wet-etch step in which HF and H₃O⁺ in water jointly break the Y-O bond of the Y₂O₃ cluster model YCl₂(H₂O)-OY(OH)₂(H₂O), 3 extra explicit H2O, [preassociated etchant] = 1 M, via initial coordination of the entering group to the metal by r2SCAN-D4/SMD//B3LYP-D4 (remark: this method missed its lab check; the change with temperature is unreliable; the metal has fewer neighbors than in many solids, so may react far more easily than its film; the metal may hold too few waters; ωB97M-V's barriers on metals are below measured ones; forms with a further bridge, which can be much lower, were left out) => log10 of the Eyring rate per bond in s⁻¹ (80 °C, 1 mol/L of preassociated etchant) 5.1
Si–O bond cleavage by HF in the low-k organosilicate cluster model Si(OSiH₃)₂(CH₃)-OSiH₃ in aqueous solution, 1 M etchant, 3 more waters treated explicitly, associative channel by r2SCAN-D4/SMD//B3LYP-D4 (remark: this method missed its lab check; the change with temperature is unreliable) => log10 of the Eyring rate per bond in s⁻¹ (80 °C, 1 mol/L of etchant) 1.8